HSE06 gives Ba$_{2}$MnO$_{3}$ (space group No. 15) (temperature: 300) a relative contribution of four-phonon processes to the scattering of heat-carrying modes at 300 K, from the Boltzmann transport equation with HSE06 of 7.0 % and a κ-weighted median phonon MFP (HSE06, BTE, 300 K) of 25.0 nm.

r2SCAN predicts that BaZn2O3 (space group Immm) has a Debye velocity v$_{D}$ of 3.22 km/s, a maximum sound velocity over all directions of 5.96 km/s, a min. single-crystal sound speed (all directions) of 2.24 km/s, an acoustic impedance Z (polycrystal) of 36.5 MRayl and a Cahill minimum thermal conductivity κ$_{min}$ at 300 K of 0.99 W/m·K.

r2SCAN gives BaCu$_{2}$As$_{2}$ (space group No. 139) a ρ$_{ph}$(300 K) along the best-conducting direction (r2SCAN) of 40.60 uOhm cm, a resistivity ratio of the least conductive to the most conductive direction at the r2SCAN level of 2.23, a r2SCAN electron-phonon resistivity at 77 K in the Ziman approximation of 10.77 uOhm cm, a phonon-limited temperature coefficient of resistivity α (r2SCAN, 300 K) of 0.343 % per K, a Drude relaxation time at 300 K (r2SCAN) of 5.3 fs and a plasma energy ħω_p (r2SCAN) of 4.31 eV.

r2SCAN predicts that Y2Fe2Co15 (space group R-3m) has a magnetization M of 1.60 Bohr magnetons per atom.

an optimally tuned hybrid (PBE-based, with a spin-orbit correction) gives Zn$_{3}$SeS$_{2}$ (space group No. 9) a calculated direct–fundamental bandgap difference (optimally tuned hybrid functional) of 0.00 eV.

Boltzmann equation in r2SCAN+rVV10 predicts that Sc$_{3}$InS$_{6}$ (space group No. 146) has a r2SCAN BTE coherent share of κ$_{lat}$ at 300 K of 9.18 %, a max-to-min anisotropy ratio of the phonon thermal conductivity at 300 K from r²SCAN BTE calculations of 1.16, a minimum principal component of κ$_{ph}$(300 K) from the BTE at the r²SCAN level of 2.94 W/m·K, a mean relative phonon linewidth at 300 K (BTE, r2SCAN) of 2.21 % and a directionally averaged lattice thermal conductivity κ$_{L}$ at 300 K from the r2SCAN phonon BTE of 3.10 W/m·K.

r2SCAN predicts that Tl$_{2}$PbZrS$_{4}$ (space group No. 15) has a magnetization M of 0.00 Bohr magnetons per atom.

r2SCAN predicts that the (111) surface of BaCuInF7 (space group C2/c) (remark: may be polar) has a surface energy σ of 0.54 J m-2.